half-Heusler CaAuBi; r2SCAN+rVV10; mass density: 9.15 g/cc; energy relative to competing phases: -94 meV/atom; cohesive energy per atom: 3.65 eV/atom; density of states at the Fermi energy: 0.09 per eV per atom
cubic SrMg3O4 [Pm-3m, no. 221]; r2SCAN meta-GGA; mass density: 3.91 g/cc; energy relative to competing phases: 383 meV/atom; cohesive energy per atom: 4.88 eV/atom
tetragonal ordered Mg0.875Zn0.125Ni2O4 [I-42m, no. 121]; r2SCAN+U; mass density: 5.03 g/cc; energy relative to competing phases: 33 meV/atom
orthorhombic IrPdB [Fdd2, no. 43]; r2SCAN meta-GGA; mass density: 13.83 g/cc; energy relative to competing phases: -52 meV/atom; cohesive energy per atom: 6.11 eV/atom; density of states at the Fermi energy: 0.41 per eV per atom